formula  symmetry  case  functional  remark  result
WC-type ZrSe(11$\bar{2}$0) slab  -  5.3 Å thin film  MS-PBEl  -  density of states within about 0.2 eV of the Fermi level 0.890 states/eV per atom
NbWO4  I41md  (110) surface, 7.3 Å film  GGA-PBEsol  -  density of states within about 0.2 eV of the Fermi level 0.239 states/eV per atom
tetragonal Ag$_{2}$MgCa$_{3}$(1 0 1) slab  P4/mmm  10.4 Å thin film  GGA-PBEsol  -  density of states within about 0.2 eV of the Fermi level 0.784 states/eV per atom
Nb2O2F3  C2/c  (001) surface, 8.1 Å film  r²SCAN+rVV10  -  density of states within about 0.2 eV of the Fermi level 0.412 states/eV per atom
trigonal Nb$_{2}$CSe$_{2}$  P$\bar{3}$m1  -  GAM  -  density of states within about 0.2 eV of the Fermi level 0.211 states/eV per atom
K$_2$NaCdF$_6$(100) surface  I4/m  12.0 Å thick  r²SCAN+SOC  doubtful: the average over energy may be far from the value at the Fermi level itself, and can even change the other way  density of states within about 0.2 eV of the Fermi level 1.086 states/eV per atom
Au5Ag4Zn  P4/mmm  (110) surface, 8.1 Å film  r²SCAN  doubtful  density of states within about 0.2 eV of the Fermi level 0.259 states/eV per atom
tetragonal Fe$_{2}$La$_{2}$O$_{3}$S$_{2}$(1 0 0) slab  I4/mmm  5.9 Å thin film  r²SCAN  -  density of states within about 0.2 eV of the Fermi level 0.100 states/eV per atom; spin polarisation near the Fermi level -88.29 %; largest spin moment on one atom 3.663 μB
hexagonal Sn$_{2}$ZnHf$_{6}$(10$\bar{1}$0) slab  P$\bar{6}$2m  6.6 Å thin film  r²SCAN  -  density of states within about 0.2 eV of the Fermi level 1.295 states/eV per atom
rhombohedral Al$_{2}$PtBa(11$\bar{2}$0) slab  R3m  4.4 Å thin film  rMS-RPBEl  -  density of states within about 0.2 eV of the Fermi level 0.809 states/eV per atom
orthorhombic Zr$_{2}$ScMg(1 1 0) slab  Pmm2  10.3 Å thin film  HSE  -  density of states within about 0.2 eV of the Fermi level 0.918 states/eV per atom
rhombohedral Ga$_{4}$CoRu$_{2}$Sc(11$\bar{2}$0) slab  R$\bar{3}$m  4.2 Å thin film  r²SCAN+rVV10  -  density of states within about 0.2 eV of the Fermi level 0.481 states/eV per atom; spin polarisation near the Fermi level -6.61 %; largest spin moment on one atom 1.852 μB
orthorhombic InMgCa$_{3}$(0 0 1) slab  Cmcm  10.9 Å thin film  r²SCAN  -  density of states within about 0.2 eV of the Fermi level 0.630 states/eV per atom
rhombohedral AlGa$_{4}$N$_{2}$As$_{3}$  R3m  -  LDA  -  density of states within about 0.2 eV of the Fermi level 0.076 states/eV per atom
rhombohedral InAu$_{2}$Mg$_{4}$  R$\bar{3}$m  -  r²SCAN-L  -  density of states within about 0.2 eV of the Fermi level 0.355 states/eV per atom
monoclinic NbTaN(0 1 0) slab  P2$_{1}$/m  9.3 Å thin film  r²SCAN  -  density of states within about 0.2 eV of the Fermi level 0.528 states/eV per atom
Nb2WCrC2  P4mm  (110) surface, 8.9 Å film  HSE  -  density of states within about 0.2 eV of the Fermi level 0.388 states/eV per atom
monoclinic Sc$_{5}$GeS$_{5}$(0 1 0) slab  C2/m  7.8 Å thin film  v2-sregTM  -  density of states within about 0.2 eV of the Fermi level 0.322 states/eV per atom
Rh2Cu5  C2/c  (100) surface, 11.4 Å film  mBEEF  -  density of states within about 0.2 eV of the Fermi level 0.972 states/eV per atom
hexagonal MgSr$_{5}$(10$\bar{1}$0) slab  P$\bar{6}$2m  12.1 Å thin film  HSE  doubtful  density of states within about 0.2 eV of the Fermi level 0.756 states/eV per atom
BiAs3  R-3m  (0001) surface, 7.3 Å film  WC  doubtful  density of states within about 0.2 eV of the Fermi level 0.203 states/eV per atom
Ti5CuAl4  P4/mmm  (101) surface, 11.1 Å film  LDA  -  density of states within about 0.2 eV of the Fermi level 0.988 states/eV per atom
tetragonal AuZr  P4/mmm  -  LDA  -  density of states within about 0.2 eV of the Fermi level 1.110 states/eV per atom; mean Fermi velocity 5.116 10⁵ m/s
W$_{5}$As$_{4}$  -  film, in (110) orientation,, roughly 14 Å in thickness, outermost As sites occupied by Sb  rev-vdW-DF2  -  density of states within about 0.2 eV of the Fermi level 0.568 states/eV per atom
tetragonal TaTi$_{4}$N$_{4}$(1 0 0) slab  I4/m  13.3 Å thin film  GGA-PBEsol  -  density of states within about 0.2 eV of the Fermi level 0.520 states/eV per atom
Y3PtAu2In3  P-62m  (10-10) surface, 19.9 Å film  vdW-DF3-opt1  doubtful  density of states within about 0.2 eV of the Fermi level 0.663 states/eV per atom
monoclinic Nb$_{5}$HfC$_{4}$  C2/m  -  HSE  -  density of states within about 0.2 eV of the Fermi level 0.288 states/eV per atom
tetragonal Nb$_{2}$Ti$_{2}$CN$_{3}$(1 1 0) slab  P4mm  10.8 Å thin film  r²SCAN+rVV10  -  density of states within about 0.2 eV of the Fermi level 0.393 states/eV per atom
BaCaNi4Ge2  P-6m2  (11-20) surface, 6.1 Å film  HSE12s  doubtful  density of states within about 0.2 eV of the Fermi level 0.495 states/eV per atom
tetragonal CuRh$_{3}$(1 0 0) slab  I4/mmm  5.6 Å thin film  GGA-PBEsol  doubtful  density of states within about 0.2 eV of the Fermi level 1.756 states/eV per atom
orthorhombic Ti$_{3}$B$_{3}$N(0 0 1) slab  Cmcm  7.5 Å thin film  r²SCAN  -  density of states within about 0.2 eV of the Fermi level 0.454 states/eV per atom
monoclinic Pt$_{5}$Rh$_{2}$Mo$_{2}$(1 0 0) slab  C2/m  4.1 Å thin film  r²SCAN+SOC  -  density of states within about 0.2 eV of the Fermi level 1.196 states/eV per atom